## CuBiSeO (P4/nmm, tetragonal), (100) surface plane, 7.7 Å thick layer
PET-OMAD-S (machine-learned potential) results
surface energy: 0.53 J/m2

## ordered Sc₀.₅In₀.₅N (R-3m, rhombohedral), (10-10) surface plane, 4.7 Å thick layer
GGA-PBE results
surface energy: 2.35 J/m2

## Ga₃PAsSb (Imm2, orthorhombic), (010) surface plane, 6.1 Å thick layer
PET-OMAD-S (machine-learned potential) results
surface energy: 0.65 J/m2

## LaLuO₃ (lanthanum lutetium oxide) (Pnma, orthorhombic), (100) surface plane, 5.9 Å thick layer
PET-MAD-S 1.6+D3(BJ) (machine-learned potential) results
surface energy: 1.44 J/m2

## ε-cobalt monosilicide, (001) surface plane, 8.8 Å thick layer
optB86b-vdW results
remark: doubtful: it includes the strain energy of another functional's geometry
surface energy: 2.26 J/m2

## rhombohedral sodium niobium oxide (R3c, rhombohedral), (11-20) surface plane, 5.4 Å thick layer
MACE-MPA-0 (machine-learned potential) results
surface energy: 0.65 J/m2

## Nb₂TaCN₂ (Imm2, orthorhombic), (010) surface plane, 6.6 Å thick layer
PET-MAD-S 1.6 (machine-learned potential) results
surface energy: 1.39 J/m2

## AgPAsI (Pmm2), (110) surface, 8.2 Å film
DFT-LDA results
remark: doubtful: it includes the strain energy of another functional's geometry
surface energy: 0.14 J/m2

## PtTiSi₂ (Pmn2₁, orthorhombic), (100) surface plane, 6.0 Å thick layer
GGA-PBEsol results
surface energy: 1.33 J/m2

## InBi (indium monobismuthide) (P4/nmm, tetragonal), (100) surface plane, 12.4 Å thick layer
PW91 results
remark: doubtful: it includes the strain energy of another functional's geometry
surface energy: 0.39 J/m2

## AlIn₂Sb₃ (I-4m2, tetragonal), (100) surface plane, 9.1 Å thick layer
PBEsol+D3(BJ) results
remark: doubtful: it includes the strain energy of another functional's geometry
surface energy: 0.74 J/m2

## titania(B) (C2/m, monoclinic), (100) surface plane, 5.9 Å thick layer
LAK results
remark: doubtful: it includes the strain energy of another functional's geometry
surface energy: 0.64 J/m2
observed: TiO2 (rutile, P42/mnm): mean surface energy = 2.2 J/m² (surface enthalpy)

## 1T-iridium ditelluride, (10-10) surface plane, 6.8 Å thick layer
GGA-PBE results
surface energy: 0.54 J/m2

## TeSe (C2, monoclinic), (100) surface plane, 22.3 Å thick layer
MS2 results
remark: doubtful: it includes the strain energy of another functional's geometry
surface energy: 0.44 J/m2

## Ir (iridium), (110) surface plane, 5.5 Å thick layer
revPBE results
remark: doubtful: it includes the strain energy of another functional's geometry
surface energy: 2.74 J/m2

## Co₃Si₂ (P-6m2, hexagonal), (11-20) surface plane, 3.8 Å thick layer
MACE-MPA-0 (machine-learned potential) results
surface energy: 1.68 J/m2